{"formula": "polar o-phase of HfO2 (Pca2₁)", "case": "(101)-oriented layer strained biaxially by -3%, whole-crystal polarization flip by way of the tetragonal polymorph", "xc": "r2SCAN+rVV10", "remark": "the tetragonal structure is no minimum here, so the path may pass by others", "mean anion–cation relative displacement [Å]": 0.606, "Z* of an anion averaged over its travel [e]": -1.97}
{"formula": "the reaction N2H4* → 2 NH2* on Mo(110)", "xc": "rev-vdW-DF2", "remark": "not checked against measurements", "ΔrE for separately adsorbed species [eV]": -2.65}
{"formula": "NH4⁺-assisted cleavage by F⁻ of the Si–O bond in a Si(OH)3-OSi(OH)3 cluster representing SiO2 in water", "case": "3 additional explicit water molecules, 1 M preassociated etchant, associative pathway", "xc": "PBE0-D3(BJ)/SMD//B3LYP-D4", "remark": "this method missed its lab check; the change with temperature is unreliable", "log₁₀(k_TST/s⁻¹) per bond (80 °C, [preassociated etchant] = 1 M)": 4.0}
{"formula": "SiCl4/Ru(0001)", "xc": "detailed balance with unit sticking on optB88-vdW//rev-vdW-DF2", "remark": "the same calculation in rev-vdW-DF2 missed its lab check on binding energies", "log10 of the desorption rate constant in s⁻¹ at 200 °C": 9.7, "log10 of the desorption rate constant in s⁻¹ at 300 °C": 10.7, "log10 of the desorption rate constant in s⁻¹ at 400 °C": 11.3}
{"formula": "adsorbate-free Cu2O(111)", "case": "ordered monolayer of the phosphonic acid C11H23O3P (R-PO(OH)2 → RPO3H* + H*, R = undec-10-enyl, H* on a surface anion), 3.23 × 10¹⁴ molecules/cm², 1 per cell", "xc": "optB88-vdW on rev-vdW-DF2 geometries", "remark": "this kind of calculation missed its lab check; such changes were mostly too negative; a non-stoichiometric surface may be more stable; includes a rearrangement of the surface", "ΔΦ (vacuum level shift, no band bending) [eV]": -0.69}
{"formula": "silicon dangling bond with two Si neighbors and one O neighbor, near the interface between Si(001) and HfO2", "case": "0.4 Å into the Si from interface 1, the upper (001) face of Si against HfO2, total charge 0, reaction: Si• + HF → Si-F + H", "xc": "r²SCAN", "remark": "one path at one site in one model; the released atom ends up bonded, not free; an end point may not be fully relaxed; more than one step, with one saddle converged; not checked against measurements", "relative energy of the transition state (zero: separated neutral dangling bond and HF gas molecule) [eV]": 0.18}
{"formula": "zinc-blende AlAs", "sg": "F-43m", "case": "Ge on Al's site, charge +1, no free-carrier scattering", "xc": "PBEsol (partly with r2SCAN force constants) + T-matrix and Boltzmann transport", "remark": "the same calculation in r2SCAN missed its lab check on dopants that give free carriers; the defect's scattering is probably a little low", "concentration of defects at which the phonon thermal conductivity at 300 K falls by 10% [cm⁻³]": 2.1e+19, "concentration of defects at which the phonon thermal conductivity at 300 K falls by 50% [cm⁻³]": 2.8e+20}
{"formula": "oxygen vacancy (V_O) in the vicinity of the GeO2/Ge(001) interface", "case": "1.9 Å into the amorphous GeO2 from interface 1, total charge 0, reaction: Ge-Ge + H2 → Ge-H + H-Ge", "xc": "r²SCAN", "remark": "one path at one site in one model; only H's modes are counted; not checked against measurements", "ΔE_ZPE‡ (forward, H) [eV]": -0.037, "zero-point energy contribution to the forward reaction barrier for deuterium [eV]": -0.026, "ΔZPE‡_rev (H) [eV]": -0.097, "ZPE(transition state) − ZPE(final state) for deuterium [eV]": -0.069, "zero-point energy of the products minus that of the reactants, with hydrogen [eV]": 0.060, "ZPE correction to ΔE_rxn with D in place of H [eV]": 0.042}